First-principles data

crystal & case & theory & remark & Ru 3d5/2 core-level shift with respect to the substrate line [eV] & Ru 3d5/2 CLS in the initial-state approximation, relative to the substrate peak [eV] & Ru 3d5/2 XPS shift due to final-state effects, measured from the substrate's own peak [eV] \\
\hline
bare RuAl(110) & surface Ru atom (bonded to 6 Al and 4 Ru, and to O of the adsorbate; level with the adsorbate-free surface's top heavy atom; one of 2 alike) beside intact adsorbed OH, coverage 1.00 per nm² & r²SCAN ΔSCF on r²SCAN+rVV10 geometries & its lab check passed, but had no case like this & -0.01 & 0.15 & -0.16 \\